Calculated properties

Ba3SnHf2O9 (P4/mmm, No. 123), at 1.5 GPa by GGA-PBEsol (remark: doubtful: two programs disagree under PBEsol) => harmonic mean of the directional hole effective masses 1.208 m₀
NiCdF6 (R-3, No. 148) by GGA-PBEsol (remark: doubtful) => harmonic mean of the directional hole effective masses 4.181 m₀
C14H14Cl2HgN2O (P-1, No. 2), at 3 GPa by r²SCAN+D3(BJ) (remark: doubtful: the cell isn't fully relaxed) => harmonic mean of the directional hole effective masses 4.497 m₀
ScO2 (C2/m) by r²SCAN+D3(BJ) (remark: doubtful) => harmonic mean of the directional hole effective masses 2.507 m₀
hexagonal tungstic oxide (P6/mmm, No. 191) by HSE (remark: doubtful) => harmonic mean of the directional hole effective masses 1.738 m₀
Mg2AsN3 (Cmc2_1, No. 36) by AM05 => harmonic mean of the directional hole effective masses 1.259 m₀
Li6PO5F (F-43m, No. 216) by r²SCAN (remark: doubtful) => harmonic mean of the directional hole effective masses 4.447 m₀
Sr2SiS4 (P2_1/m, No. 11) by GGA-PBEsol => harmonic mean of the directional hole effective masses 0.736 m₀, G_VRH 18.73 GPa, VRH-averaged elastic modulus E 48.47 GPa, Voigt-Reuss-Hill Poisson ratio ν_VRH 0.294, longitudinal sound velocity vl (polycrystalline) 4.397 km/s